At the LAK on r2SCAN geometries level, an O atom (bonded to 3 Ga; 2.57 Å from the defect) at an O vacancy holding one H (charge -1; as H on metal; the missing O was bonded to 2 Ga and 1 Zn; nearest metals Ga at 1.4 Å, Ga at 1.8 Å, Zn at 2.8 Å, Ga at 3.2 Å and Ga at 3.3 Å) in amorphous GaZnO_x (Ga/Zn = 5/1) (remark: such values missed their lab check; a learned potential made the glass; metals trap two of the electrons) shows a quadrupole coupling C_Q of ¹⁷O of 6.05 MHz.
According to DFT-HSE06, H interstitial near the Ge(110) interface with GeO2 (7.7 Å on the Ge side of interface 1, coordinated by 2 Ge at charge +1 and by 1 Ge at charge -1) (remark: one site in one model; a metastable level; this method missed its lab check) has a transition level above valence band of Ge (+1/0) of 0.67 eV, a transition level below conduction band of Ge (+1/0) of -0.01 eV, a transition level above valence band of amorphous GeO2 (+1/0) of 3.87 eV and a transition level below conduction band of amorphous GeO2 (+1/0) of 1.31 eV.
According to r2SCAN on HSE06 geometries, Ag(Al) in AlN (charge -1, spin 1/2, about C3v symmetry, nucleus: N with 4 Al at 1.88 to 1.91 Å, 2.9 Å from the atom with the most spin, mean of 3 alike) has a quadrupole coupling eQVzz/h of ¹⁴N of 0.09 MHz and a net spin on the atom (in its Voronoi cell) of 0.020 electrons.
At the HSE06 ΔSCF on r2SCAN+rVV10 geometries level, a Si atom (bonded to 3 H and N; one of 2 alike) of intact adsorbed trisilylamine on bare monoclinic HfO2(-111) (coverage 0.76 per nm²) (remark: its lab check passed, but had no case like this; at best metastable, as a reacted form is lower) shows a core-level Si 2p3/2 binding energy (from the vacuum level of the adsorbate-free surface, calibrated to one measured line) of 106.52 eV.